ordered AlP₀.₅As₀.₅ (P3m1), ε_biax = -1.2% in the (112̄0) plane
functional: DFT (PBEsol)
perpendicular strain ε⊥ along the (112̄0) normal: 0.886 %

AlB2-type ZrB2 (P6/mmm), -0.8% biaxial strain in the (11-20) plane
functional: DFT (PBEsol)
perpendicular strain ε⊥ along the (112̄0) normal: 0.266 %

GaAlBAs₃ (P3m1), ε_biax = +3% in the (112̄0) plane
functional: DFT (PBEsol)
perpendicular strain ε⊥ along the (112̄0) normal: -1.523 %

hexagonal lithium peroxide, ε_biax = -1.5% in the (112̄0) plane
functional: DFT (PBEsol)
perpendicular strain ε⊥ along the (112̄0) normal: 0.667 %